formula, theory, remark, result
Si₄₆N₂₅C₂₄H₅ glass (mass density 2.540 g cm⁻³), r²SCAN, a learned potential made the glass, static k value 9.53
(In₂O₃)₀.₂₅₄(ZnO)₀.₄₆₂(Al₂O₃)₀.₁₇₇(Ga₂O₃)₀.₁₀₈ glass, r²SCAN, a learned potential made the glass, static k value 12.6
(In₂O₃)₀.₆(Al₂O₃)₀.₄ glass, r2SCAN with HSE06's shift, a learned potential made the glass, calculated optical band gap E_g from the Tauc plot 2.81 eV; n (λ = 633 nm) 1.933
amorphous Si45Se36Te19, r2SCAN with HSE06's shift, a learned potential made the glass, n (λ = 1550 nm) 2.538
Si₆₄C₂₀H₈N₈ glass (mass density 2.433 g cm⁻³), r2SCAN+rVV10, a learned potential made the glass, E-modulus 147 GPa; average coordination number 3.90; average bond length d_avg 2.088 Å; formation energy 0.0648 eV/atom; mean normal stress (positive in compression) -3.0 GPa
"GeO₂–ZrO₂–TiO₂ glass (79 mol% GeO₂, 12 mol% ZrO₂, 9 mol% TiO₂)", r²SCAN, a learned potential made the glass, static k value 7.45
Ge₃₈As₁₄Se₄₈ glass (at.%), r2SCAN+rVV10, a learned potential made the glass, mass density (ρ) 4.635 g/cm^3; E-modulus 27.9 GPa; average coordination number 2.88; average bond length d_avg 2.445 Å; formation energy -0.107 eV/atom
amorphous Zr69Nb21Ge5Te5 oxide, r²SCAN, a learned potential made the glass, static k value 21.9
amorphous Si80Ge14P6 oxide, r2SCAN+rVV10, a learned potential made the glass, mass density (ρ) 2.424 g/cm^3; E-modulus 59.9 GPa; mean cation coordination number 4.03; average bond length d_avg 1.635 Å; formation energy -2.73 eV/atom
amorphous Sb30Ge12Te58, r²SCAN, a learned potential made the glass, static k value 41.8
(Ta₂O₅)₀.₃₇(HfO₂)₀.₆₃ glass, r²SCAN, a learned potential made the glass, static k value 18.8
(In₂O₃)₀.₃₈₈(SiO₂)₀.₄₅(Ga₂O₃)₀.₁₆₃ glass, r²SCAN, a learned potential made the glass, static k value 10.4
(B₂O₃)₀.₅₃₈(SiO₂)₀.₃₆₉(SrO)₀.₀₉₂ glass, r2SCAN+rVV10, a learned potential made the glass, mass density (ρ) 2.194 g/cm^3; E-modulus 33.5 GPa; mean cation coordination number 3.57; average bond length d_avg 1.605 Å; formation energy -2.69 eV/atom
a-Si28.4Ca10.9B2.5O32N26.2, r2SCAN+rVV10, a learned potential made the glass, average bond length d_avg 1.942 Å; formation energy -2.18 eV/atom
Ge₂₉As₅Te₆₆ glass (at.%), r2SCAN with HSE06's shift, a learned potential made the glass, n (λ = 1550 nm) 4.301
(ZrO₂)₀.₆₃₉(La₂O₃)₀.₂₀₅(SiO₂)₀.₁₅₇ glass, r2SCAN with HSE06's shift, a learned potential made the glass, calculated optical band gap E_g from the Tauc plot 5.31 eV; n (λ = 633 nm) 2.054
Si₀.₇₈Zr₀.₂₂O₀.₃₄₈N₁.₁₀₁ glass, r²SCAN, a learned potential made the glass, static k value 11.7
amorphous Ge5S60Te35, r2SCAN+rVV10, a learned potential made the glass, mass density (ρ) 3.763 g/cm^3; E-modulus 14.3 GPa; average coordination number 2.19; average bond length d_avg 2.389 Å; formation energy 0.0775 eV/atom
Si₆Se₇₃S₂₁ glass (at.%), r2SCAN+rVV10, a learned potential made the glass, mass density (ρ) 3.635 g/cm^3; E-modulus 11.2 GPa; average coordination number 2.12; average bond length d_avg 2.284 Å; formation energy -0.00203 eV/atom
amorphous Ge43Sn14Se43, r2SCAN+rVV10, a learned potential made the glass, mass density (ρ) 5.195 g/cm^3; E-modulus 38.8 GPa; average coordination number 3.16; average bond length d_avg 2.574 Å; formation energy -0.136 eV/atom
(Al₂O₃)₀.₄₁₈(HfO₂)₀.₃₉₇(ZrO₂)₀.₁₈₄ glass, r2SCAN with HSE06's shift, a learned potential made the glass, calculated optical band gap E_g from the Tauc plot 5.55 eV; n (λ = 633 nm) 1.900
(La₂O₃)₀.₄₇₁(MgO)₀.₄₂₆(SiO₂)₀.₁₀₃ glass, r²SCAN, a learned potential made the glass, static k value 21.9
amorphous Al63Hf15Zr15Y7 oxynitride with 40% N, r2SCAN with HSE06's shift, a learned potential made the glass, calculated optical band gap E_g from the Tauc plot 3.80 eV; n (λ = 633 nm) 2.092
(SiO₂)₀.₅₇₁(Al₂O₃)₀.₁₄₃(TiO₂)₀.₂₈₆ glass, r2SCAN with HSE06's shift, a learned potential made the glass, calculated optical band gap E_g from the Tauc plot 4.62 eV; n (λ = 633 nm) 1.681
Si₀.₈₃La₀.₁₇O₀.₅₅₅N₀.₉₀₆ glass, r2SCAN+rVV10, a learned potential made the glass, mass density (ρ) 3.652 g/cm^3; E-modulus 152 GPa; mean cation coordination number 4.53; average bond length d_avg 1.949 Å; formation energy -1.89 eV/atom
(HfO₂)₀.₆₃₆(La₂O₃)₀.₁₃₆(SrO)₀.₂₂₇ glass, r2SCAN with HSE06's shift, a learned potential made the glass, calculated optical band gap E_g from the Tauc plot 5.38 eV; n (λ = 633 nm) 1.993
Te₄₀As₃₀Ge₃₀ glass, r2SCAN with HSE06's shift, "a learned potential made the glass; this method failed a lab check: Tauc gap, between like materials", calculated optical band gap E_g from the Tauc plot 0.639 eV
(BaO)₀.₁₃(TeO₂)₀.₈₇ glass, r²SCAN, a learned potential made the glass, static k value 25.1
(B₂O₃)₀.₃₉₂(Al₂O₃)₀.₂₇₅(SiO₂)₀.₃₃₃ glass, r2SCAN with HSE06's shift, a learned potential made the glass, calculated optical band gap E_g from the Tauc plot 7.10 eV; n (λ = 633 nm) 1.518
amorphous Hf61Ta39 oxide, r²SCAN, a learned potential made the glass, static k value 18.5
(SiO₂)₀.₈₁₈(Na₂O)₀.₁₀₅(ZrO₂)₀.₀₇₇ glass, r2SCAN+rVV10, a learned potential made the glass, mass density (ρ) 2.496 g/cm^3; E-modulus 64.4 GPa; mean cation coordination number 4.28; average bond length d_avg 1.838 Å; formation energy -2.94 eV/atom
In₁₄Si₂₉Te₃₈Se₁₉ glass (at.%), r²SCAN, a learned potential made the glass, static k value 12.0